Within LAK on r2SCAN geometries, an O atom (bonded to 1 In, 1 Ga and 1 Zn; 3.21 Å from the defect) at an O vacancy (charge 0; the missing O was bonded to 1 Ga and 2 Zn; nearest metals Zn at 1.5 Å, Ga at 1.7 Å, Zn at 1.9 Å, Zn at 3.2 Å and Zn at 3.5 Å) in a-InGaZnO4 model prepared by cooling at 3 K/ps (remark: such values missed their lab check; a learned potential made the glass) is found to have an oxygen-17 quadrupolar coupling C_Q of 4.27 MHz.
The exchange of a host Al atom with a neighboring Al vacancy in VAl3 (I4/mmm) (2.65 Å hop from the Al 4d site to a symmetry-equivalent site, Δr = (-0.5, 0.5, 0) in fractional coordinates, D022 phase) was studied in RPBE + a wind-force scattering model (remark: the same calculation in r2SCAN missed its lab check; the scattering model may not suit this case; may be far off, as the crystal has few carriers; its sign is often wrong in transition metals), where its wind effective valence times resistivity, K, with the current parallel to the atomic jump (negative sign for a wind force along the electron flow) equals -122 micro-ohm cm.
Within transition-state theory on r2SCAN+rVV10, SiH4 adsorbed on amorphous SiO2 surface bearing 4.1 OH groups per nm² (surface cell area 1.45 nm²) (remark: not checked against measurements; one patch of a glass that a learned potential made; the slab has a lower form) is found to have an Ea(molecular desorption, 250 °C) in the Arrhenius rate law of 0.21 eV, a log₁₀ of the Arrhenius prefactor for desorption of the intact molecule, in s⁻¹, at 250 °C of 14.1, a base-10 logarithm of the rate constant for desorption of the intact molecule in s⁻¹ at 150 °C of 11.5, a base-10 logarithm of the rate constant for desorption of the intact molecule in s⁻¹ at 250 °C of 12.1, a base-10 logarithm of the rate constant for desorption of the intact molecule in s⁻¹ at 350 °C of 12.4 and a base-10 logarithm of the rate constant for desorption of the intact molecule in s⁻¹ at 450 °C of 12.6.
the reaction Ru(acac)3* + O* → Ru(acac)2* + CH3C(O)2CHC(CH3)O* on Ru(0001) (acac: acetylacetonate) was studied in harmonic transition-state theory on rev-vdW-DF2 (remark: this method missed its lab check on barriers; an adsorbed state has a lower form, perhaps behind a barrier; the saddle is only one stage's, and another may be higher; a lower minimum lies just before the saddle; DFT didn't follow the whole path), where its 200 °C forward rate constant per site at unit coverages, log10(k/s⁻¹) equals 2.1, its 300 °C forward rate constant per site at unit coverages, log10(k/s⁻¹) equals 3.9 and its 400 °C forward rate constant per site at unit coverages, log10(k/s⁻¹) equals 5.2.
Within transition-state theory on r2SCAN+rVV10, the reaction O-H* + MoCl5 → O-MoCl4* + HCl at a full inhibitor layer of ethanol (bound by EtOH + OH* → C2H5O* + H2O; 5.9 per nm²) on amorphous HfO2 surface bearing 6.7 OH groups per nm² (surface cell area 1.19 nm², p = 10 Pa) (remark: not checked against measurements; from a constrained structure, not a true saddle; one patch of a glass that a learned potential made; with estimated vibrations) is found to have an Arrhenius activation energy for reaction from the adsorbed state (400 °C) of 0.80 eV, a log10 of the pre-exponential factor for the reaction from the adsorbed state in s⁻¹ at 400 °C of 10.7, a log10(k/s⁻¹) from the adsorbed state at 400 °C of 4.7 and a log10 of the fraction of impinging molecules that react at 400 °C of -7.8.
a Si dangling bond backed by two C and one N near the nitrided SiO2/4H-SiC(11-20) interface (0.6 Å into the 4H-SiC from interface 1, total charge 0, reaction: Si-F + H2O → Si-OH + HF) was studied in HISS (remark: one path at one site in one model; an end point may not be fully relaxed; not checked against measurements), where its EFS relative to isolated neutral passivated site + H2O(g) equals 1.28 eV.
Within HSE06//r2SCAN+rVV10, the removal of one surface atom as SiCl4(g) on Si(111):Cl with one Cl on every top-layer Si atom, plus 10.4 adsorbed Cl per nm² (1.15 nm² supercell) (remark: not checked against measurements; a rebuilt layer, which a real surface needn't reach; an upper bound) is found to have a lowest removal energy found among the sites, with any ligands supplied by the surface of 3.27 eV.
Al2Hf3 (P42/mnm) was studied in RPBE//rev-vdW-DF2, where its harmonic formation enthalpy at 298 K equals -0.332 eV/atom.
Within DFT-r2SCAN, B on Si's site next to P on Si's site in β-Si3N4 (P63/m) (in its lowest form at each charge) (remark: not checked against measurements) is found to have a defect relaxation volume for q = 0 of -10.1 Å³, a dE_f/dε for biaxial strain in the (001) plane, tension positive, q = 0 of 250 meV/%, a minimum ∂E_form/∂ε over orientations, uniaxial tension along [100] with lateral relaxation, charge state 0 of 66 meV/% and a highest slope of formation energy vs. tensile strain among defect orientations, uniaxial stress along [100], charge 0 of 81 meV/%.
t-phase ZrO2 (space group P42/nmc) with 9.38 cation% Ti (fully relaxed Zr29Ti3O64 supercell, one special quasi-random structure) was studied in DFT-PBEsol (remark: not checked against measurements), where its smallest pseudocubic lattice constant equals 5.050 angstrom, its second-longest pseudocubic lattice parameter equals 5.059 angstrom and its pseudocubic long-axis length equals 5.196 angstrom.
Within r2SCAN on r2SCAN+rVV10 geometries, an N atom (in C6H18N3Ti; bonded to 2 C and Ti, and to Mo of the surface; one of 2 alike) of the adsorbed product of the step Ti(NMe2)4 → Ti(NMe2)3* + NMe2* on bare (110)-oriented molybdenum surface (areal coverage of 0.89 per square nanometer) (remark: the product may have lower forms) is found to have a ground-state Bader charge of N of -1.28 e, an atoms-in-molecules (AIM) charge on N with the core vacancy present and its charge counted of -1.21 e and a Bader electron gain ΔN of the adsorbate in response to core ionization (overestimates the transferred charge) of 0.67.
the Al-terminated RuAl(100) surface with one Al atom at 2.8 Å depth replaced by C (structural relaxation displaces carbon from the site) was studied in rev-vdW-DF2, where its z(C) − z(top atoms of clean surface) equals -3.94 angstrom, its off-center displacement of C equals 1.13 angstrom, its nearest-neighbor C–Ru distance equals 2.03 angstrom, its nearest-neighbor C–Al distance equals 2.08 angstrom, its AIM atomic charge q_C equals -0.88 e and its largest host-lattice atomic displacement u_max equals 0.23 angstrom.
Within r2SCAN ΔSCF on r2SCAN+rVV10 geometries, an Al atom (in C4H10Al; bonded to 2 C, and to 2 O of the surface) of the adsorbed product of the step O-H* + AlEt3 → O-AlEt2* + C2H6 on hydroxylated α-Al2O3(0001) slab carrying 15.3 bridging OH groups per square nanometer of surface (areal coverage of 0.73 per square nanometer) (remark: its lab check passed, but had no case like this; the product may have lower forms) is found to have an Al 2p3/2 CLS relative to the substrate component of -0.48 eV, an initial-state contribution to the Al 2p3/2 core-level shift relative to the substrate peak of -0.56 eV and a final-state term of ΔEB(Al 2p3/2) relative to the substrate peak of 0.08 eV.
iodine adatom on the aluminum-terminated Al3Ta(110) surface was studied in r2SCAN+rVV10//rev-vdW-DF2 (remark: the same calculation in rev-vdW-DF2 missed its lab check on binding energies), where its free energy of adsorption with harmonic vibrational contributions at 200 °C and 10 Pa equals -1.93 eV, its free energy of adsorption with harmonic vibrational contributions at 300 °C and 10 Pa equals -1.73 eV and its free energy of adsorption with harmonic vibrational contributions at 400 °C and 10 Pa equals -1.53 eV.
polar orthorhombic ZrO2 (space group 29) with cation-site Ba at 3.12% and compensating O vacancies on 1.56% of the O sublattice (εxx = εyy = 0% referred to the polar phase's (111) plane, this phase's own lowest-energy orientation, one SQS realization, Zr31BaO63) was studied in r2SCAN+rVV10, where its V/N_cation equals 34.20 Å³ and its (σxx + σyy)/2 with z along the plane normal, tensile positive equals -0.2 GPa.
Within CCSD(T)//ωB97X-D3(BJ), the electron-impact fragmentation of InCl2(PH3) gas into the anion InCl2⁻ and the cation PH3⁺ (remark: not checked against measurements) is found to have a minimum energy thermochemically required for the reaction at 0 K of 6.88 eV.